Computed values

| Formula | Case | Method | Remark | Fragmentation energy at 0 K [eV] |
|---|---|---|---|---|
| gas-phase dissociation CoCp(PF3)⁻ → Co(PF3) + Cp⁻ | - | ωB97M-V//ωB97X-D3(BJ) | not checked against measurements; spin-contaminated | 3.34 |
| gas-phase dissociation AsMe2(SMe)⁺ → AsMe2 + SMe⁺ (rearranged) | - | ωB97M-V//ωB97X-D3(BJ) | not checked against measurements | 2.51 |
| gas-phase reaction BCl2(NC4H8)⁻ → BCl(NC4H8)⁻ + Cl | ligand: pyrrolidino | ωB97M-V//ωB97X-D3(BJ) | not checked against measurements; the ion is at best metastable; a dipole-bound anion wouldn't show in this basis | 3.95 |
| gas-phase dissociation TeCl(OSiMe3)⁺ → Te(OSiMe3)⁺ + Cl | - | ωB97M-V//ωB97X-D3(BJ) | not checked against measurements | 2.66 |
| gas-phase dissociation WCl5(NMe3)⁻ → WCl5⁻ + NMe3 | - | ωB97M-V//ωB97X-D3(BJ) | not checked against measurements | 0.95 |
| gas-phase dissociation V(NtBu)I3⁺ → V(NtBu)I2 + I⁺ | - | ωB97M-V//ωB97X-D3(BJ) | not checked against measurements; far from the other functionals; the double hybrid and the other functionals disagree; includes a large, rough spin-orbit shift | 3.34 |
| gas-phase dissociation Zr(OMe)4(OMe2)⁺ → Zr(OMe)4⁺ + Me2O | - | ωB97M-V//ωB97X-D3(BJ) | not checked against measurements | 1.38 |
| gas-phase dissociation CoCp(CO)(NCMe)⁺ → CoCp(NCMe)⁺ (rearranged) + CO | NCMe: acetonitrile | ωB97M-V//ωB97X-D3(BJ) | not checked against measurements; the double hybrid and the other functionals disagree | 0.96 |
| gas-phase dissociation Hf(NHtBu)(OMe)3⁺ → Hf(NHtBu)(OMe)2 + OCH3⁺ (rearranged) | - | ωB97M-V//ωB97X-D3(BJ) | not checked against measurements | 4.81 |
| gas-phase dissociation Nb(iPr)F4⁻ → NbF4⁻ + iPr | - | ωB97M-V//ωB97X-D3(BJ) | not checked against measurements | 2.06 |
| gas-phase dissociation NbCl5(py)⁻ → NbCl4(py) + Cl⁻ | py: pyridine | ωB97M-V//ωB97X-D3(BJ) | not checked against measurements | 2.27 |
| the gas-phase dissociation CoFCl(tmeda)⁺ → CoFCl⁺ + tmeda | tmeda: tetramethylethylenediamine | ωB97M-V//ωB97X-D3(BJ) | not checked against measurements | 5.52 |
| the gas-phase dissociation Ru(PF3)5⁺ → Ru(PF3)4 + PF3⁺ | - | ωB97M-V//ωB97X-D3(BJ) | not checked against measurements | 5.47 |
| gas-phase dissociation Mg(NEtMe)2⁺ → Mg(NEtMe) + NEtMe⁺ (rearranged) | - | ωB97M-V//ωB97X-D3(BJ) | not checked against measurements | 1.29 |
| gas-phase process SnH2(CO)⁻ → SnH2⁻ + CO (parent anion made up of loosely bound fragments) | - | ωB97M-V//ωB97X-D3(BJ) | not checked against measurements | 0.07 |
| gas-phase dissociation Mg(iPr)2⁺ → Mg(iPr) + iPr⁺ | - | ωB97M-V//ωB97X-D3(BJ) | not checked against measurements | 2.22 |